Computed values

DD-r2SCAN predicts that N on O's site in θ-Al2O3 in C2/m (on the O site with 3 Al neighbours at a mean 1.83 Å, net spin 1 μB at charge +2 and 0 μB at charge +1, in a metastable form at charge +1) (remark: such values missed their lab check) has an emission FWHM at 0 K for electron capture in charge state +2 of 0.71 eV.